Computed values

formula, symmetry, case, method, remark, result, experimental value
γ-TiAl, No. 123, -, MACE-MPA-0 (machine-learned potential), without LO-TO splitting, top zone-centre optical mode 273 1/cm, -
Zn2TiSnO6, No. 146, -, PBEsol, -, formation energy per atom -2.02 eV atom⁻¹, -
PtCd2, Fm-3m, -, PBE, -, DOS near EF (about ±0.2 eV) 0.307 states/eV per atom; mean Fermi velocity ⟨vF⟩ 10.57 10⁵ m/s; G_Hill 15.40 GPa; Hill Young's modulus EH 43.48 GPa; elastic stiffness c11 102.0 GPa; elastic stiffness c12 71.37 GPa, -
Sr3CaCr4O12, Pm, -, PBE+U, -, volume 11.5 Å³/atom, -
Rb4Ca3CdCl12, Im-3m, -0.75% uniaxial strain along [001], LDA, -, volume 27.8 Å³/atom, -
Hf2Si4C5, R-3m, on the lattice of Ti2Si4C5, optB88-vdW, -, calculated band-gap energy 0.00 eV, -
Co2RuCu, No. 187, -, PBE, -, formation energy per atom 0.17 eV atom⁻¹, -
wurtzite MgS, -, -, PBE0@PBE, -, calculated minimum direct band gap 5.204 eV, -
RuNiCu2Al4, No. 47, -, PBE, -, calculated band-gap energy 0.00 eV, -
NiSb, Fm-3m, -, r2SCAN, doubtful: it includes the strain energy of another functional's geometry, formation energy per atom 0.05 eV atom⁻¹, "NiSb (γ, P63/mmc): formation enthalpy = -66.2 kJ/mol"
wurtzite InP, P63mc, -, PBEsol, -, elastic stiffness c13 36.63 GPa; elastic stiffness c33 130.1 GPa; elastic stiffness c44 26.43 GPa; ν_VRH 0.294; empirically predicted hardness HV 4.818 GPa; longitudinal wave velocity of the polycrystalline aggregate 4.785 km/s, "InP (F-43m): Poisson's ratio = 0.36, longitudinal speed of sound = 5.13 km/s; InP (cubic, F-43m): Knoop hardness = 430 kgf/mm², or 4.22 GPa"
TiZrN2, P-6m2, -, PBEsol, -, c-axis resistivity–mean free path product 8.091 10⁻¹⁶ Ω m², -
YScGa2O6, P-3m1, on the lattice of YScAl2O6, r2SCAN, -, "average nearest-neighbor distance 1.947 Å; ⟨dNN⟩ (Ga site, 5-fold coordination) 1.908 Å", -
CaZnPt2F12, No. 2, -, PET-MAD-S 1.6 (machine-learned potential), -, lowest q = 0 optical phonon frequency ν_opt (minus sign if imaginary) 74.40 1/cm, -
AuCu3-type ScIn3, -, -, LDA, -, DOS near EF (about ±0.2 eV) 0.479 states/eV per atom; G_Hill 31.56 GPa; Hill Young's modulus EH 82.99 GPa; elastic stiffness c11 118.4 GPa; elastic stiffness c12 52.96 GPa; elastic stiffness c44 30.81 GPa, -
rock salt RbBr, -, -3% uniaxial deformation along [001], LDA, -, CBM effective mass 0.35 m_0, -
PdAl, No. 221, keeping the PdIn lattice, SevenNet-l3i5 (machine-learned potential), -, elastic stiffness c11 31.14 GPa; elastic stiffness c12 42.58 GPa; elastic stiffness c44 -0.14 GPa, -
La2CoCuSb4, No. 115, "(001) plane strained biaxially by +1.5%, remaining dimensions unchanged", WC, doubtful, largest single-site spin moment (m_max) 0.854 μ_B, -
ordered ZnS0.5Se0.5, No. 156, biaxially strained by -1.2% in the (0001) plane, HSE06@PBE, -, calculated minimum direct band gap 2.562 eV, -
Cu2CdZnO4, No. 6, -, PBE, -, DOS near EF (about ±0.2 eV) 0.816 states/eV per atom; spin polarization ratio near the Fermi energy -21.58 %; largest single-site spin moment (m_max) 0.221 μ_B, -
Ti2VC2N, No. 107, -, WC, -, calculated band-gap energy 0.00 eV, -
NbFeP, No. 216, -, r²SCAN+rVV10, -, hole effective mass (harmonic mean over directions) 0.864 m_0, -
SrMn2P2O8, No. 147, -, PBE+U, -, volume 15.5 Å³/atom, -
ScInGaN3, No. 44, biaxially strained by -1.2% in the (001) plane, PBEsol, -, strain energy Es 2.126 meV/atom; mean in-plane stress (negative in compression) -2.030 GPa, -